First-principles data

Formula	Symmetry	Case	Method	Curie point from molecular-field theory with force-theorem exchange constants [K]
Sc₂MnCo₃	R-3m, #166	transition: Curie	PBE force theorem, mean field	990